Calculated properties

a-InGaZnO₄ at a low density of 5.24 g/cm³, O atom (neighbours Ga at 1.89 Å (which has 3 O), Ga at 1.97 Å (4 O), In at 2.12 Å (5 O); 2.36 Å from the defect) at an O vacancy (charge +1; the missing O was bonded to 2 In, 1 Ga and 1 Zn; nearest metals Ga at 1.8 Å, Zn at 2.3 Å, In at 2.4 Å, In at 3.1 Å and Ga at 3.7 Å) by DFT-r2SCAN (remark: a learned potential made the glass; this form is never the stable one in HSE06) => s-projected atomic spin population (PAW sphere) 0.011 electrons, p component of the local spin magnetization in the PAW sphere 0.053 electrons
Cu(111) (clean surface), (cyclopentadienyl)tris(dimethylamido)hafnium adsorbed on a full inhibitor layer of ethanethiol (bound by EtSH → C2H5S* + ½ H2; 6.1 per nm²), less one molecule per cell,, 1.48 nm² surface unit cell, gas-phase pressure of 10 Pa by transition-state theory on rev-vdW-DF2//r2SCAN+rVV10 (remark: not checked against measurements; with estimated vibrations) => log10 of the equilibrium fractional coverage by the intact molecule at 250 °C, ignoring reactions -10.5
thermal ALD of Ir on Ir(111) from IrH(CO)4, then HCOOH, doses: 10 Pa for 2 s then 100 Pa for 10 s, with 5 s purges by a mean-field microkinetic model on RPBE//rev-vdW-DF2 (worse than guessing on published processes) (remark: this model missed its lab check; the model has no sink for the precursor's carbon, so any that stays limits growth; unlimited, CVD-like growth from an endless supply of gas) => net areal density of Ir atoms added per cycle at 100 °C 5.0 atoms/nm², net areal density of Ir atoms added per cycle at 200 °C 2100 atoms/nm², net areal density of Ir atoms added per cycle at 300 °C 120000 atoms/nm², net areal density of Ir atoms added per cycle at 400 °C 120000 atoms/nm²
clean molybdenum (110) versus OH-terminated amorphous SiO₂ (4.1 OH/nm²), initial uptake of RuO4 with no inhibitor, precursor supplied at 10 Pa by transition-state theory on optB88-vdW//r2SCAN+rVV10 (no better than guessing on published processes) (remark: r2SCAN+rVV10 missed its lab check on sticking probabilities; first steps on ideal surfaces, not a film's selectivity; one patch of a glass that a learned potential made; the limits are for a further step that takes 1 s or no time; the slab has a lower form; this approach missed its lab check on selectivity; uptake on Mo(110) may be too high) => lower bound on the orders of magnitude by which uptake is faster on Mo(110) than on SiO₂ at 150 °C 10.1, lower bound on the orders of magnitude by which uptake is faster on Mo(110) than on SiO₂ at 250 °C 9.0, lower bound on the orders of magnitude by which uptake is faster on Mo(110) than on SiO₂ at 350 °C 8.2, upper limit of log10(R_Mo(110)/R_SiO₂) for uptake at 150 °C 22.2, upper limit of log10(R_Mo(110)/R_SiO₂) for uptake at 250 °C 21.1, upper limit of log10(R_Mo(110)/R_SiO₂) for uptake at 350 °C 20.3
corundum (alumina), Cl dopant on an O site adjacent to a Ge dopant on an Al site, charge state 0 by DFT-r2SCAN (remark: such values missed their lab check, which had only other elements) => initial-state Al 2p BE shift vs. pristine bulk (one atom at 2.5 Å from the defect center, lower-valued of 2 distinct environments there) -0.07 eV, Al 2p BE shift vs. defect-free bulk in the initial-state approximation (single atom 2.5 Å from the defect centre, higher-valued of 2 environments at this distance) 0.07 eV, initial-state ΔBE(Al 2p) vs. defect-free crystal (single atom at r = 3.1 Å from defect center) 0.16 eV
reaction Mo((CH3)3CN)2Cl2(g) + 5 HCOOH(g) → Mo(s) + 2 CH3CN(g) + 9 HCHO(g) + 2 HCl(g) + H2O(g) by ωB97M-V with measured sublimation enthalpies (remark: this method missed its lab check) => reaction enthalpy ΔH at T = 298 K 9.83 eV
O-terminated TiN(111) with 1 ML O on the sites of the next N layer and H on 1/3 of the O atoms, reaction O-H* + Hf(NMe2)4 → O-Hf(NMe2)3* + HNMe2 (Hf(NMe2)4 = tetrakis(dimethylamido)hafnium) at a full inhibitor layer of trimethoxy(propyl)silane (bound by Si(nPr)(OMe)3 + H* → SiC5H13O2* + CH4O; 1.8 per nm²), cell footprint 1.62 nm² by r2SCAN+rVV10 (remark: an unconfirmed saddle) => r‡(H–N) for the reacting atoms 1.02 Å, r‡(Hf–O) for the reacting atoms 2.33 Å, r‡(O–H) for the reacting atoms 2.29 Å, r‡(Hf–N) for the reacting atoms 2.35 Å
interstitial As at the Σ13 (510)[001] symmetric tilt grain boundary in diamond-cubic Si, q = 0, areal solute density of 1 per 1.51 nm² by DFT-r2SCAN (remark: not checked against measurements) => segregation energy at the most stable site, relative to an interstitial site in bulk Si (negative = favorable segregation) -2.24 eV